DFT results

| crystal | case | theory | remark | result |
|---|---|---|---|---|
| step in which adsorbed AlH3Cl and adsorbed RuCl3 react to give adsorbed RuHCl3 and adsorbed AlH2Cl on Al-terminated RuAl(100) | - | r2SCAN+rVV10//rev-vdW-DF2 | this method puts whole depositions too far uphill; a bond is so stretched that an adsorbate may be little more than its pieces | reaction energy for separately adsorbed reactants and products -0.44 eV |
| H-covered Si<sub>0.5</sub>Ge<sub>0.5</sub>(100) surface (2×1, 1 H on each dimer atom) | etch step (*Ge)Si(OH)3 + H2O(g) → *GeH + Si(OH)4(g) (H2O breaking the last Si-Ge back bond; once the site has reacted with 2 H2O), at the Si atom initially coordinated to three O at 1.63, 1.64 and 1.64 Å and one Ge at 2.39 Å, breaking the 2.39 Å bond, 1.22 nm² supercell | HSE06-D3(BJ)//r2SCAN+rVV10 with a ωB97M-V cluster correction | not checked against measurements; may include the relief of strain in an etched pit; one random arrangement of the alloy | reaction energy from separated reactants to separated products -0.89 eV; adsorbed product complex energy with respect to the isolated reactants -1.34 eV; energy required to desorb the volatile reaction product 0.45 eV |